Computed values

Calculations on AgInMo2O8 (C2) with HSE yield a calculated Eg^dir of 0.22 eV.
Calculations on CaGeMg2 (P4/nmm) with r²SCAN yield a shortest Mg–Ge bond length of 2.75 Å and a shortest Ca–Ge bond length of 3.18 Å.
With r²SCAN+U, we obtain for Tl2Nb6VCl18 (R-3) a DOS-weighted average of E − E_VBM over occupied V 3d states of -1.15 eV, an occupation n_3p per Cl atom of 5.3 and a DOS-weighted average of E − E_VBM over occupied Cl 3p states of -4.51 eV.
With r²SCAN, we obtain for CaPt5Y4 (P4/mmm) an avg. Bader charge (Ca) of 1.38 e, an avg. Bader charge (Y) of 1.75 e and an avg. Bader charge (Pt) of -1.68 e.